According to r2SCAN meta-GGA, the (010) Al3Fe3Mn2 surface [Immm, No. 71] (5.9 Å film) has a near-Fermi-level density of states (DOS, window half-width ≈ 0.2 eV) of 0.880 states/eV per atom, a spin polarization P close to the Fermi level of -25.19 % and a largest atomic spin magnetic moment of 2.699 Bohr magnetons. At the HSE06 hybrid DFT level, the (110) ordered Ta0.625Nb0.375 surface [P4/mmm, No. 123] (11.6 Å film) shows a near-Fermi-level density of states (DOS, window half-width ≈ 0.2 eV) of 1.089 states/eV per atom. According to r2SCAN meta-GGA, the (110) Au2Ba3Ge4 surface [C2/m, No. 12] (8.3 Å film) has a near-Fermi-level density of states (DOS, window half-width ≈ 0.2 eV) of 0.558 states/eV per atom. According to MS-PBEl, BiCdSb [P3m1, No. 156] has a near-Fermi-level density of states (DOS, window half-width ≈ 0.2 eV) of 0.446 states/eV per atom. According to DFT-LDA, the (110) CoMoVTi surface [F-43m, No. 216] (8.4 Å film) has a near-Fermi-level density of states (DOS, window half-width ≈ 0.2 eV) of 0.953 states/eV per atom. According to GGA-PBEsol, the (11-20) ZrHfCN surface [P3m1, No. 156] (4.8 Å film) has a near-Fermi-level density of states (DOS, window half-width ≈ 0.2 eV) of 0.577 states/eV per atom. According to GGA-PBEsol, a (001)-oriented film of Y5GeTe4 (about 9 Å thick, with Sc for the outermost Y) has a near-Fermi-level density of states (DOS, window half-width ≈ 0.2 eV) of 0.554 states/eV per atom. According to LDA (VWN), the (100) HfYSb surface [P4/nmm, No. 129] (8.5 Å film) has a near-Fermi-level density of states (DOS, window half-width ≈ 0.2 eV) of 1.193 states/eV per atom. According to GGA-PBEsol, AgAuBaGe2 [I-4m2, No. 119] has a near-Fermi-level density of states (DOS, window half-width ≈ 0.2 eV) of 0.355 states/eV per atom, a polycrystalline shear modulus in the Voigt-Reuss-Hill approximation of 35.64 GPa, a Hill-averaged Young's modulus of 91.81 GPa, a c11 of 126.5 GPa, a c12 of 31.16 GPa and a c13 of 55.75 GPa. At the DFT-LDA level, the (100) Pd7Mn3 surface [C2/m, No. 12] (20.3 Å film) (remark: not the ground state) shows a near-Fermi-level density of states (DOS, window half-width ≈ 0.2 eV) of 0.797 states/eV per atom, a spin polarization P close to the Fermi level of 3.33 % and a largest atomic spin magnetic moment of 4.280 Bohr magnetons. At the HSE06 hybrid DFT level, the (100) FeNb2 surface [I4/mcm, No. 140] (9.0 Å film) shows a near-Fermi-level density of states (DOS, window half-width ≈ 0.2 eV) of 0.629 states/eV per atom, a spin polarization P close to the Fermi level of 4.09 % and a largest atomic spin magnetic moment of 2.710 Bohr magnetons. According to HSE06 hybrid DFT, the (110) Ni2PtCo2 surface [I4/mmm, No. 139] (5.5 Å film) (remark: doubtful: the run may have ended in a false, metastable or unconverged electronic or spin state) has a near-Fermi-level density of states (DOS, window half-width ≈ 0.2 eV) of 0.228 states/eV per atom, a spin polarization P close to the Fermi level of 15.49 % and a largest atomic spin magnetic moment of 2.246 Bohr magnetons. At the GGA-PBEsol level, the (11-20) surface of BaNi2Si [R-3m] (12.0 Å film) shows a near-Fermi-level density of states (DOS, window half-width ≈ 0.2 eV) of 0.641 states/eV per atom. At the HSE06 hybrid DFT level, a (100)-oriented film of AgAuSc (about 9 Å thick, with Zn for the outermost Ag) shows a near-Fermi-level density of states (DOS, window half-width ≈ 0.2 eV) of 0.315 states/eV per atom. At the r²SCAN+SOC level, the (001) AgBa4Ge surface [C2/c, No. 15] (9.2 Å film) shows a near-Fermi-level density of states (DOS, window half-width ≈ 0.2 eV) of 0.911 states/eV per atom. According to GGA-PBEsol, the (001) HfB surface [Cmcm, No. 63] (11.2 Å film) has a near-Fermi-level density of states (DOS, window half-width ≈ 0.2 eV) of 0.599 states/eV per atom. At the SOGGA level, the (100) surface of MnCoZn2 [I4/mmm] (3.6 Å film) shows a near-Fermi-level density of states (DOS, window half-width ≈ 0.2 eV) of 0.799 states/eV per atom, a spin polarization P close to the Fermi level of -28.12 % and a largest atomic spin magnetic moment of 3.680 Bohr magnetons. According to r2SCAN meta-GGA, the (101) Co2Fe6N surface [I4/mmm, No. 139] (16.5 Å film) has a near-Fermi-level density of states (DOS, window half-width ≈ 0.2 eV) of 0.463 states/eV per atom, a spin polarization P close to the Fermi level of -25.09 % and a largest atomic spin magnetic moment of 2.958 Bohr magnetons. At the rev-vdW-DF2 level, the (100) Pd4PtNb surface [Cmmm, No. 65] (5.9 Å film) shows a near-Fermi-level density of states (DOS, window half-width ≈ 0.2 eV) of 0.842 states/eV per atom. At the SCAN+rVV10 level, the (11-20) InZrSeS surface [R3m, No. 160] (3.6 Å film) shows a near-Fermi-level density of states (DOS, window half-width ≈ 0.2 eV) of 0.477 states/eV per atom. At the HISS level, Ru5V4Sc [P4/mmm, No. 123] shows a near-Fermi-level density of states (DOS, window half-width ≈ 0.2 eV) of 0.750 states/eV per atom. According to GAM, the (010) Sn2Ni3Sb2 surface [Cm, No. 8] (4.0 Å film) has a near-Fermi-level density of states (DOS, window half-width ≈ 0.2 eV) of 0.561 states/eV per atom. According to r²SCAN+SOC, RuSrPF [P4/nmm, No. 129] has a near-Fermi-level density of states (DOS, window half-width ≈ 0.2 eV) of 0.250 states/eV per atom. According to r2SCAN meta-GGA, the (110) surface of Hf3CuC [Cmcm] (9.5 Å film) has a near-Fermi-level density of states (DOS, window half-width ≈ 0.2 eV) of 0.674 states/eV per atom. At the HSE06 hybrid DFT level, PdCo4Fe5 [P4/m, No. 83] shows a near-Fermi-level density of states (DOS, window half-width ≈ 0.2 eV) of 0.326 states/eV per atom, a spin polarization P close to the Fermi level of -28.50 % and a largest atomic spin magnetic moment of 3.456 Bohr magnetons. According to DFT-LDA, the (11-20) surface of Mg2Ti4CN [P-3m1] (7.6 Å film) has a near-Fermi-level density of states (DOS, window half-width ≈ 0.2 eV) of 0.937 states/eV per atom. At the GGA-PBEsol level, Co3NiCu3 [I4mm] shows a near-Fermi-level density of states (DOS, window half-width ≈ 0.2 eV) of 0.861 states/eV per atom, a spin polarization P close to the Fermi level of -59.88 % and a largest atomic spin magnetic moment of 1.620 Bohr magnetons. At the HSE06 hybrid DFT level, the (100) surface of Ni7Al [I4/mmm] (5.2 Å film) (remark: doubtful: the cells may be in different spin or electronic states, so their differences needn't come from the stated change) shows a near-Fermi-level density of states (DOS, window half-width ≈ 0.2 eV) of 0.220 states/eV per atom, a spin polarization P close to the Fermi level of 37.90 % and a largest atomic spin magnetic moment of 1.206 Bohr magnetons. According to BLYP, the (111) Pb3Yb surface [Pm-3m, No. 221] (5.6 Å film) (remark: doubtful) has a near-Fermi-level density of states (DOS, window half-width ≈ 0.2 eV) of 0.628 states/eV per atom. At the DFT-LDA level, the (11-20) NiHfP surface [P6_3/mmc, No. 194] (3.7 Å film) shows a near-Fermi-level density of states (DOS, window half-width ≈ 0.2 eV) of 0.838 states/eV per atom. According to HSE06 hybrid DFT, the (110) WNbTa2C4 surface [P4mm, No. 99] (6.6 Å film) has a near-Fermi-level density of states (DOS, window half-width ≈ 0.2 eV) of 0.296 states/eV per atom. According to rev-vdW-DF2, W3CrB4 [Imm2] has a near-Fermi-level density of states (DOS, window half-width ≈ 0.2 eV) of 0.443 states/eV per atom.